Computed values

Formula	Space group	System	Theory	Remark	Result
2H-SnS2	P-3m1	bismuth incorporated on the tin sublattice (Bi_Sn), doped at 1 in 9, biaxially strained by -2.4% in the (0001) plane	DFT-LDA	doubtful: it includes the strain energy of another functional's geometry	energy of substitution 1.49 eV
wurtzite AlN	P63mc	O substituting for N, 1 in 18	GGA-PBEsol	doubtful	total magnetization of the cell 0.297 μ_B; largest local magnetic moment (spin contribution) 0.015 μ_B
GaAuMg	P-62m	indium incorporated on the gold sublattice (In_Au) (next to 6 Ga and 3 Mg), 16.7% In substitution	DFT-LDA	-	DOS within ~0.4 eV of E_F 0.341 states/eV per atom
ordered AlP0.5As0.25Sb0.25	R3m	selenium incorporated on the antimony sublattice (Se_Sb), 1 of 4 replaced	PBE+D3	doubtful	total magnetization of the cell 0.000 μ_B; largest local magnetic moment (spin contribution) 0.000 μ_B